Computed values

When an O atom (bonded to 4 In; 3.49 Å from the defect) at interstitial H (charge -1; as H on metal; nearest metals In at 1.9 Å, In at 2.8 Å, In at 2.8 Å, In at 3.1 Å and In at 3.5 Å) in amorphous In2O3 is calculated with HSE06 on r2SCAN geometries (remark: such values missed their lab check; a learned potential made the glass; usually not the lowest form at this charge), the C_Q (e²qQ/h) of ¹⁷O is 2.44 MHz.

When Ar randomly substituted for Si in titanium silicide (TiSi2) (Fddd) (6.2 defects per 100 lattice sites, i.e. 9% of the Si sublattice) is calculated with GGA-PBEsol (remark: many defects may have changed form on relaxing), the root-mean-square displacement of atoms from their ideal lattice positions is 0.21 angstrom and the peak principal strain w.r.t. the perfect crystal of equal volume, any cell, error up to 2 percentage points is 0.5 %.

We ran HSE on interstitial H in the near-interface region of the HfO2/In-terminated InAs(001) system (2.1 Å into the InAs from interface 1, the upper cation-terminated (001) face of InAs against HfO2, bonded to 1 As at charge +1, bonded to 1 In at charge -1) (remark: one site in one model; one charge is only metastable; this method missed its lab check; includes rebonding) and found that its mass-weighted distortion ΔQ (+1/-1) is 17.6 amu^½ Å.

When Au on Si's site next to Ga on Si's site in diamond cubic Si (Fd-3m) (charge 0, spin 1, about C3v symmetry, nucleus: Au with 3 Si at 2.42 Å and 1 Ga at 2.66 Å, part of the defect and with the most spin) is calculated with r2SCAN on HSE06 geometries (remark: transition-metal guests' couplings missed their lab check; the ground state is unsure; the orbital term is left out, and may be large), the ¹⁹⁷Au Fermi contact term a_iso is -50.0 MHz and the axial hyperfine constant b of the ¹⁹⁷Au nucleus (where A∥ = a + 2b) is -9.62 MHz.